Task: estimate the r2SCAN+DMFT at 600 K result for CuO6V2 [Cmce] (double counting: following, kelvin: 600).
Answer: magnetic-ion character at the poorer band edge in DMFT, set to 0 if gapless or if a wide band determines the gap 12 %

Q: What does r2SCAN+DMFT at 600 K with a fixed double counting give for L12 Co3Ta [Pm-3m] (double counting: fixed, kelvin: 600)?
A: The magnetic-ion character at the poorer band edge in DMFT, set to 0 if gapless or if a wide band determines the gap is 0.00 %.

Task: estimate the r2SCAN+DMFT at 600 K result for Cu(BF4)F2 [C2/m] (double counting: following, kelvin: 600).
Answer: magnetic-ion character at the poorer band edge in DMFT, set to 0 if gapless or if a wide band determines the gap 50 %